Task: estimate the r2SCAN result for Be₂ZrGe₂ (P3̄m1, no. 164).
Answer: theoretical density 5.39 g/cc, E_coh per atom 4.48 eV/atom and total DOS at the Fermi energy 0.216 per eV per atom

Q: What does PBEsol give for LiMgHfH5 (P3m1)?
A: The ρ(300 K) is 19.8 μΩ·cm.

Task: estimate the r2SCAN result for AlPdMg (P4/nmm, no. 129).
Answer: mean atomic volume 17.4 Å³/atom

Q: What does r2SCAN give for Co₄YCaB₄ (P4/mmm, no. 123)?
A: The mean atomic volume is 12.1 Å³/atom.

Task: estimate the r2SCAN+rVV10 result for CsSiPTe (C2, no. 5).
Answer: K0 16 GPa

Q: What does r2SCAN give for ZrTiO4 (Pc)?
A: The static relative permittivity is 42.7.
Measurements on ZrTiO4 (alpha-PbO2 type, Pbcn) find a static permittivity of 42.4 (ceramic, at 8.3 GHz).

Task: estimate the PBE result for Zr3Ga (Pnma).
Answer: total magnetic moment per atom 0.00 μ_B/atom

Q: What does r2SCAN give for Na7LiO4 (R3m)?
A: The mean atomic volume is 13.3 Å³/atom.

Task: estimate the r2SCAN result for Ti₄LiSi₄ (Pm, no. 6).
Answer: mean atomic volume 14.7 Å³/atom

Q: What does phonons alone in PBEsol, at 300 K give for PdRhSc₂ (Fm3̄m, no. 225)?
A: The electron MFP at 300 K is 13.8 nm.

Task: estimate the HSE06 result for Al₆Mg₆Ge₄S₁₉ (Pm, no. 6).
Answer: computed Eg^dir 2.69 eV

Q: What does HSE06 give for K₄SeS (P4/mmm, no. 123)?
A: The computed band gap Eg is 3.10 eV.

Task: estimate the r2SCAN+rVV10 result for sulvanite-type copper tantalum selenide (P4̄3m, no. 215) (remark: without LO-TO splitting).
Answer: top zone-centre optical mode 280 cm⁻¹

Q: What does r2SCAN+rVV10 give for Ba₃GeTeF₅ (P3̄m1, no. 164)?
A: The total magnetic moment per atom is 0.00 μ_B/atom.

Q: What does HSE06 give for SnZnTeO₆ (P312, no. 149)?
A: The computed Eg^dir is 3.59 eV, the theoretical density is 6.40 g/cc and the formation energy with respect to competing phases is 75 meV per atom.

Task: estimate the r2SCAN result for Ni₂BaS₂ (I4/mmm, no. 139).
Answer: theoretical density 5.87 g/cc, formation energy with respect to competing phases 150 meV per atom, E_coh per atom 4.49 eV/atom and total DOS at the Fermi energy 0.32 per eV per atom

Q: What does r2SCAN+rVV10 give for PtPdNb₆ (Pm3̄, no. 200)?
A: The mean atomic volume is 17.2 Å³/atom.

Q: What does r2SCAN give for ScIr2Si2 (I4/mmm)?
A: The ΔEf is -1.06 eV/atom.

Q: What does a learned potential, harmonic, on a structure that the potential relaxed and DFT didn't give for BaBe2Sb2 (P-3m1) (element: Sb)?
A: The minimum optical mode frequency at Γ from a machine-learning force field (MLFF, imaginary modes negative) is 33 cm⁻¹, the ML-potential frequency of the top Gamma-point phonon excluding the LO shift is 400 cm⁻¹, the lowest phonon frequency at cell-doubling wavevectors from a machine-learning potential (negative if imaginary) is -26 cm⁻¹, the most negative phonon frequency (MLIP, 0 if no imaginary modes) is -26 cm⁻¹ and the upper limit of the phonon spectrum predicted by an ML potential is 423 cm⁻¹.

Task: estimate the r2SCAN+rVV10 result for InGeTe₃ (P3̄1m, no. 162).
Answer: theoretical density 5.94 g/cc and E_coh per atom 3.11 eV/atom

Task: estimate the optB86b-vdW result for titanium nitride fluoride (P2₁/c, no. 14).
Answer: total magnetic moment per atom 0.00 μ_B/atom

Task: estimate the r2SCAN+rVV10 result for Ta₂BaS₄ (P222₁, no. 17).
Answer: total magnetic moment per atom 0.00 μ_B/atom

Q: What does a learned potential, harmonic, on a structure that the potential relaxed and DFT didn't give for Na5Li4Cu14 (P4/mmm) (element: Na)?
A: The minimum optical mode frequency at Γ from a machine-learning force field (MLFF, imaginary modes negative) is 7 cm⁻¹, the ML-potential frequency of the top Gamma-point phonon excluding the LO shift is 449 cm⁻¹, the lowest phonon frequency at cell-doubling wavevectors from a machine-learning potential (negative if imaginary) is -4 cm⁻¹ and the upper limit of the phonon spectrum predicted by an ML potential is 449 cm⁻¹.

Task: estimate the r2SCAN+rVV10 result for Y3MgN (Imma).
Answer: theoretical density 4.41 g/cc, formation energy with respect to competing phases 3 meV per atom, E_coh per atom 4.78 eV/atom and total DOS at the Fermi energy 0.51 per eV per atom

Task: estimate the r2SCAN result for zirconium diselenide (Fd3̄m, no. 227).
Answer: computed Kane parameter Ep for the transition across the lowest direct bandgap 0.39 eV and computed optical absorption edge minus bandgap 0.22 eV

Task: estimate the r2SCAN result for lithium hexafluorotantalate (R3̄, no. 148).
Answer: mean atomic volume 13.2 Å³/atom

Task: estimate the HSE06 result for cesium auride (Fm3̄m, no. 225).
Answer: total magnetic moment per atom 0.00 μ_B/atom

Q: What does r2SCAN+rVV10 give for SrBaNH (P2₁/m, no. 11)?
A: The theoretical density is 4.74 g/cc and the E_coh per atom is 3.59 eV/atom.

Task: estimate the r2SCAN result for Tc₄ZrSc (P6₃mc, no. 186).
Answer: mean atomic volume 16.9 Å³/atom

Task: estimate the linear response in PBEsol result for Ti₆CO₂ (P3̄1m, no. 162).
Answer: dimensionless e-ph coupling constant 0.80

Q: What does HSE06 give for SrRuH8 (P21/m)?
A: The computed band gap Eg is 3.76 eV.

Q: What does r2SCAN give for CuZr2Se4 (Fd-3m)?
A: The mean atomic volume is 23.1 Å³/atom.